First-principles data

Nb3SeS3 (P63/m), random alloy | r²SCAN | mean nearest neighbour distances (Nb–Se): 2.65 Å | mean nearest neighbour distances (Nb–S): 2.55 Å
Co2Mn0.5Nb0.5Ga (Fm-3m, cubic), disordered solid solution | r²SCAN | mean nearest neighbour distances (Co–Mn): 2.51 Å | mean nearest neighbour distances (Co–Nb): 2.52 Å
Ru0.267Co0.733Ga (Pm-3m, cubic), disordered solid solution | r²SCAN | mean nearest neighbour distances (Co–Ga): 2.50 Å | mean nearest neighbour distances (Ru–Ga): 2.54 Å
CdSe0.5S0.5 (P63mc, hexagonal), disordered solid solution | r²SCAN+rVV10 | mean nearest neighbour distances (Cd–S): 2.54 Å | mean nearest neighbour distances (Cd–Se): 2.63 Å
TiPt1.5Ir1.5 (Pm-3m), random alloy | r²SCAN | mean nearest neighbour distances (Ti–Pt): 2.76 Å | mean nearest neighbour distances (Ti–Ir): 2.73 Å | mean nearest neighbour distances (Pt–Pt): 2.76 Å | mean nearest neighbour distances (Pt–Ir): 2.75 Å | mean nearest neighbour distances (Ir–Ir): 2.73 Å
Cd0.938Sn0.062S (P63mc), random alloy | r²SCAN+rVV10 | mean nearest neighbour distances (Cd–S): 2.54 Å | mean nearest neighbour distances (Sn–S): 2.74 Å
Mn3Ag0.75Cu0.25N (Pm-3m), random alloy | r²SCAN | mean nearest neighbour distances (Mn–Ag): 2.84 Å | mean nearest neighbour distances (Mn–Cu): 2.80 Å
Al0.077B0.923As (F-43m, cubic), disordered solid solution | r²SCAN | mean nearest neighbour distances (B–As): 2.09 Å | mean nearest neighbour distances (Al–As): 2.33 Å
GeSe1.25S0.75 (Fdd2), random alloy | r²SCAN+rVV10 | mean nearest neighbour distances (Ge–Se): 2.36 Å | mean nearest neighbour distances (Ge–S): 2.23 Å
Zn0.25Be0.75SiN2 (Pna21, orthorhombic), disordered solid solution | r²SCAN | mean nearest neighbour distances (Be–N): 1.80 Å | mean nearest neighbour distances (Zn–N): 1.98 Å
NiPt0.75Fe0.25 (P4/mmm), random alloy | r²SCAN | mean nearest neighbour distances (Ni–Pt): 2.61 Å | mean nearest neighbour distances (Ni–Fe): 2.57 Å | mean nearest neighbour distances (Pt–Pt): 2.70 Å | mean nearest neighbour distances (Pt–Fe): 2.60 Å | mean nearest neighbour distances (Fe–Fe): 2.68 Å
Mn0.75Ta0.25B2 (P6/mmm, hexagonal), disordered solid solution | r²SCAN | mean nearest neighbour distances (Ta–B): 2.39 Å | mean nearest neighbour distances (Mn–B): 2.35 Å